compound & space group & case & method & remark & calculated energy gap [eV] \\
\hline
ScLaNa$_{2}$SeS$_{3}$ & Pm, no. 6 & lattice fixed to that of Na$_{2}$YScSeS$_{3}$ & r2SCAN+SOC & - & 1.97 \\
RuSrO$_{4}$F & C2/m, no. 12 & - & DFT (r2SCAN) & - & 0.00 \\
Al$_{3}$InSb$_{4}$ & P$\bar{4}$3m, no. 215 & at 2 GPa & DD-PBE0 & - & 1.29 \\
TaAl$_{2}$AsO$_{8}$ & Cmmm, no. 65 & - & HISS & - & 4.05 \\
Sc2Co3Ga & R-3m & - & DFT (PBEsol) & - & 0.00 \\
Ga3Al3P4Bi2 & Pmm2 & - & hybrid DFT (HSE06) & - & 0.87 \\
Zn$_{4}$AsPN$_{6}$ & Cm, no. 8 & (010) in-plane biaxial strain of -1% & HSE03 & - & 3.41 \\
HfAs$_{2}$O$_{6}$F$_{2}$ & P$\bar{3}$m1, no. 164 & lattice fixed to that of HfP$_{2}$O$_{6}$F$_{2}$ & HSE06+D3 & doubtful: two programs disagree under rVV10 & 6.22 \\
Cu$_{3}$C & R$\bar{3}$c, no. 167 & lattice fixed to that of Ni$_{3}$C & r2SCAN+rVV10 & - & 0.00 \\
Sb$_{2}$SO$_{6}$ & C2/c, no. 15 & -2.25% (010) biaxial strain, out-of-plane dimension fixed & hybrid DFT (HSE06) & - & 4.26 \\
ZrRu$_{4}$Ge$_{3}$ & Im$\bar{3}$m, no. 229 & - & hybrid DFT (HSE06) & - & 0.00 \\
TiSiC$_{2}$ & P3m1, no. 156 & - & hybrid DFT (HSE06) & - & 1.73 \\